First-principles data

Q: What does DD-RSH-CAM give for zinc on the aluminum site (Zn_Al) in ordered In0.25Al0.75P (P-43m) (ordered alloy) (remark: this charge state isn't settled)?
A: The Zn–P nearest-neighbour bond length for charge +1 is 2.41 Å, the displacement of Zn from the lattice site in charge state +1 is 0.03 Å, the Zn–P nearest-neighbour bond length for charge 0 is 2.39 Å, the displacement of Zn from the lattice site in charge state 0 is 0.10 Å, the Zn–P nearest-neighbour bond length for charge -1 is 2.41 Å and the displacement of Zn from the lattice site in charge state -1 is 0.00 Å.